Computed values

With DFT-r2SCAN, we obtain for Ag1 Rh1 Te2 (#160) a formation energy of -0.3 eV/atom.